DFT results

Q: What does BLYP give for Se<sub>Bi</sub> in K<sub>4</sub>Na<sub>2</sub>AsBi in P-6m2 (1 in 4) (remark: doubtful: it includes the strain energy of another functional's geometry)?
A: The substitution energy E<sub>sub</sub> is -1.13 eV.

Task: estimate the hybrid DFT (HSE06) result for HfNbCSn in P-3m1.
Answer: electronic DOS in a window of about ±0.2 eV centered on the Fermi energy 0.261 states/eV per atom

Q: What does MACE-MPA-0 (machine-learned potential) give for Ca<sub>Pd</sub> in δ-Pd<sub>2</sub>Al<sub>3</sub> (1 in 18)?
A: The substitution energy E<sub>sub</sub> is 3.32 eV.

Q: What does N12-SX give for the (001) face of Mg<sub>4</sub>VO<sub>5</sub> in I4/m (8.5 Å film) (remark: not the ground state)?
A: The net magnetic moment μ is 0.30 μ_B/atom.